Computed values

DFT (PBEsol) run on amorphous SiO2 surface model (OH coverage = 4.1 nm⁻²), band of the bend of OH bonded to Si (mixed with the Si-O stretch of OH bonded to Si; motion of the slab's own bonds; one mode per cell) at the reacting site after the step O-H* + Si(nPr)Cl3 → O-Si(nPr)Cl2* + HCl, cell area 1.5 nm² (remark: not checked against measurements; one small patch, and a learned potential made the glass; the product may have lower forms) finished: infrared intensity (per cell, field normal to the surface) = 1.2 km/mol
r2SCAN+rVV10 run on Si(001)-2×1 surface without adsorbates, band of the umbrella of SiH3 bonded to Si (mixed with the wag of SiH2 bonded to C and Si; one mode per cell) at the reacting site after the step Si2H6(g) → Si2H5* + H* (at the two atoms of one dimer (bare Si and bare C)), cell area 2.4 nm² (remark: not checked against measurements; this method's intensities are noisy on Si and Ge, and weak ones by twofold or more; the product may have lower forms) finished: infrared intensity (per cell, field normal to the surface) = 0.5 km/mol